Simulation summary

| Formula | Case | Method | Remark | Result |
|---|---|---|---|---|
| first transition state for breaking the Si-C bond of Si(OH)₃-CH₃ (SiCOH low-k cluster model) with HF in aqueous solution | no further explicit waters, etchant at 1 mol/L, associative path; at this point: Si-F forms and H transfer | B3LYP-D4/C-PCM | - | internuclear distance of the scissile Si–C bond to the leaving group 1.839 angstrom; imag. freq. (abs. value) 306 cm-1; Si···F distance for the bond being formed 2.226 angstrom; angle between the forming bond and the leaving-group bond 86 degrees |
| second transition state in the aqueous oxidation of the Si-C bond of Si(OSiH3)(OH)2-CH3 (a cluster model of a low-k organosilicate) by H2SO5 | 3 further explicit waters, etchant at 1 mol/L, its parts already together, multistep oxidation; at this point: C-O forms, Si-C breaks, O-O breaks and 2 H transfers | B3LYP-D4/C-PCM | - | internuclear distance of the scissile Si–C bond to the leaving group 1.998 angstrom; imag. freq. (abs. value) 561 cm-1 |
| reactant complex of the gas-phase reaction Hf(CH3)2Cp2 + Si(OH)3(Si(OH)3) → Hf(Si(OH)3)(CH3)Cp2 + Si(OH)3(CH3) | singlet; second reactant: a molecular model of an oxygen vacancy, which is an Si-Si bond; surface modeled: silica | ωB97X-D3(BJ) | - | r_Si–C (bond formed during the reaction) 3.75 angstrom; Si-C MBO (bond formed on reaction) 0.00 |
| first transition state in the aqueous cleavage of the Si-C bond of SiF3-CH2SiH3 (a cluster model of SiC or SiCO) by water (helped by NH3) | 3 further explicit waters, etchant at 1 mol/L, associative path; at this point: Si-O forms and H transfer | B3LYP-D4/C-PCM | - | internuclear distance of the scissile Si–C bond to the leaving group 1.812 angstrom; imag. freq. (abs. value) 35 cm-1; Si···O distance for the bond being formed 3.281 angstrom; angle between the forming bond and the leaving-group bond 80 degrees |
| the transition state of the gas-phase protolysis Si(CH3)2(OH)2 + H2O → Si(CH3)(OH)3 + CH4 | singlet path | ωB97X-D3(BJ) | - | length of the Si-C bond being cleaved 2.18 angstrom; Mayer bond order for the Si-C bond being cleaved 0.61; length of the H-O bond being cleaved 1.25 angstrom; Mayer bond order for the H-O bond being cleaved 0.41; incipient Si–O bond distance 1.90 angstrom; Mayer bond order of the forming Si-O bond 0.72 |
| third transition state in the aqueous cleavage of the Si-C bond of SiF3-CH2Cl (a cluster model of a low-k film, as made or after a plasma) by F⁻ | 3 further explicit waters, etchant at 1 mol/L, associative path; at this point: Si-C breaks and H transfer | B3LYP-D4/C-PCM | - | internuclear distance of the scissile Si–C bond to the leaving group 2.338 angstrom; imag. freq. (abs. value) 1495 cm-1 |
| transition state of the gas-phase reaction Hf(MeCp)2(CH3)2 + Si(NH2)4 → Hf(MeCp)(CH3)2(NH2) + Si(NH2)3(cyclo[C(CH3)CHCHCHCH]) | singlet path; second reactant: a molecular model of an amino group; surface modeled: silicon nitride | ωB97X-D3(BJ) | another of the model's groups binds in the highest saddle, which may lie too low | incipient Si–C bond distance 2.55 angstrom; Mayer bond order of the forming Si-C bond 0.36 |
| transition state in the aqueous cleavage of the Si-C bond of Si(OH)3-CH3 (a cluster model of a low-k organosilicate) by water | 4 further explicit waters, in pure water, direct path with no adduct; at this point: Si-O forms, Si-C breaks and 2 H transfers | B3LYP-D4/C-PCM | - | internuclear distance of the scissile Si–C bond to the leaving group 2.508 angstrom; imag. freq. (abs. value) 1123 cm-1; Si···O distance for the bond being formed 1.705 angstrom; angle between the forming bond and the leaving-group bond 173 degrees |
| bimolecular gas-phase insertion step SiCl₂ + SiH(CH₃)₃ → CH₃SiH(CH₃)SiCl₂CH₃ | - | ωB97X-D3(BJ) | - | d(Si–C) of the broken bond in the product 3.59 angstrom; residual Si···C Mayer bond order in the product after cleavage of that bond 0.00; Si-Si distance (new bond in the product) 2.32 Å; Si-Si Mayer bond order (new bond in the product) 0.91; new Si–C bond length in the product 1.85 angstrom; Mayer bond order of the new Si-C bond in the product 1.17 |